With r²SCAN, we obtain for Zn3CdMg3O7 in R3m (+2.4% equibiaxial strain in (0001), other strain components zero) a direction-averaged hole mass m_h (harmonic mean) of 0.784 m₀, an energy relative to the unstrained structure of 12.39 meV atom⁻¹ and a mean biaxial stress (tension positive) of 6.515 GPa. Calculations on InAl3As2P2 in Pm with LAK yield a direction-averaged hole mass m_h (harmonic mean) of 0.319 m₀. With r²SCAN+D4, we obtain for C6H8Br4Hg2N2 in P-1 (on the lattice of C6H8Cl4Hg2N2) a direction-averaged hole mass m_h (harmonic mean) of 1.202 m₀. With r²SCAN+D3(BJ), we obtain for C14H12O8S4 in P-1 (+1% uniaxial strain along [001]) a direction-averaged hole mass m_h (harmonic mean) of 2.195 m₀. Calculations on CTe14 in R-3m with LDA+SOC yield a direction-averaged hole mass m_h (harmonic mean) of 0.470 m₀. With GGA-PBEsol, we obtain for PbHfSiO5 in C2/c (+1.5% biaxial strain in the (100) plane) a direction-averaged hole mass m_h (harmonic mean) of 1.410 m₀, an energy relative to the unstrained structure of 5.169 meV atom⁻¹ and a mean biaxial stress (tension positive) of 4.268 GPa. With r²SCAN+D3(BJ), we obtain for C6H6INO in P21 (pressure: 1.5 GPa) (remark: doubtful: the cell isn't fully relaxed) a direction-averaged hole mass m_h (harmonic mean) of 1.364 m₀. With r²SCAN+D3(BJ), we obtain for C4H12P10S8 in P-1 (pressure: 2 GPa) a direction-averaged hole mass m_h (harmonic mean) of 0.684 m₀.